Calculated properties

r2SCAN+rVV10 run on ordered Na0.5Li0.5F [P3m1] finished: lowest optical vibration at Γ = 124 cm⁻¹, highest vibration at Γ, with the longitudinal shift = 738 cm⁻¹
r2SCAN+rVV10 run on Rb2MoSe4 [Pnma] finished: lowest optical vibration at Γ = 21 cm⁻¹, highest vibration at Γ, with the longitudinal shift = 368 cm⁻¹
r2SCAN meta-GGA run on Na2Sr2Hg [I4/mmm] finished: lowest optical vibration at Γ = 59 cm⁻¹, highest vibration at Γ, without the longitudinal shift = 131 cm⁻¹
r2SCAN+rVV10 run on LiZrPtTl [F-43m] finished: lowest optical vibration at Γ = 130 cm⁻¹, highest vibration at Γ, with the longitudinal shift = 363 cm⁻¹
r2SCAN+rVV10 run on rubidium tin bromide [R3c] finished: lowest optical vibration at Γ = 26 cm⁻¹, highest vibration at Γ, with the longitudinal shift = 177 cm⁻¹, mean frequency of the polar vibrations = 52 cm⁻¹
r2SCAN+rVV10 run on zinc phosphorus triselenide [C2/m] finished: lowest optical vibration at Γ = 45 cm⁻¹, highest vibration at Γ, with the longitudinal shift = 483 cm⁻¹
r2SCAN+rVV10 run on Hg3(SeO4)(TeO3)2 [P21] finished: lowest optical vibration at Γ = 35 cm⁻¹, highest vibration at Γ, with the longitudinal shift = 853 cm⁻¹, least principal static permittivity = 15.14
r2SCAN+rVV10 run on RbCl3 [P63/mmc] finished: lowest optical vibration at Γ = -20 cm⁻¹, highest vibration at Γ, with the longitudinal shift = 327 cm⁻¹
r2SCAN+rVV10 run on RuAsP [Pmn21] finished: lowest optical vibration at Γ = 140 cm⁻¹, highest vibration at Γ, with the longitudinal shift = 471 cm⁻¹, mean frequency of the polar vibrations = 234 cm⁻¹
r2SCAN+rVV10 run on KICl [I4/mmm] finished: lowest optical vibration at Γ = 33 cm⁻¹, highest vibration at Γ, with the longitudinal shift = 208 cm⁻¹
r2SCAN+D4 run on lanthanum sulfide bromide [P21/c] finished: lowest optical vibration at Γ = 44 cm⁻¹, highest vibration at Γ, with the longitudinal shift = 327 cm⁻¹
r2SCAN+rVV10 run on K2AuP [Cmcm] finished: lowest optical vibration at Γ = 49 cm⁻¹, highest vibration at Γ, with the longitudinal shift = 324 cm⁻¹
r2SCAN+rVV10 run on Sb3S4Cl [P21/m] finished: lowest optical vibration at Γ = -28 cm⁻¹, highest vibration at Γ, with the longitudinal shift = 348 cm⁻¹
r2SCAN+rVV10 run on Mg9Se8I2 [P-3m1] finished: lowest optical vibration at Γ = 17 cm⁻¹, highest vibration at Γ, with the longitudinal shift = 373 cm⁻¹, least principal static permittivity = 10.45
r2SCAN+rVV10 run on USb2O6 [C2/m] finished: lowest optical vibration at Γ = 94 cm⁻¹, highest vibration at Γ, with the longitudinal shift = 901 cm⁻¹, mean frequency of the polar vibrations = 185 cm⁻¹
HSE06 hybrid DFT run on Rb2LiBiF6 [P4/mmm] finished: lowest optical vibration at Γ = -103 cm⁻¹, highest vibration at Γ, without the longitudinal shift = 433 cm⁻¹